Calculated properties

According to vdW-DF, P substituting for Si (site 1 of 4) in SnSi4C5 (R3m) (25% P) has a theoretical E$_{LUMO}$ − E$_{HOMO}$ of 0.000 eV.

According to TM, I substituting for Se (site 4 of 6) in TeSe3O (P1) (1 in 18) has a theoretical E$_{LUMO}$ − E$_{HOMO}$ of 0.189 eV.